Simulation summary

HSE06 hybrid DFT predicts that the (010) surface of YSc2N3 in Immm (thickness t = 7.0 Å) has a theoretical band gap of 1.25 eV.

HSE06@PBE gives the (010) surface of Ba3P4 in Fdd2 (thickness t = 9.2 Å) a theoretical band gap of 1.22 eV.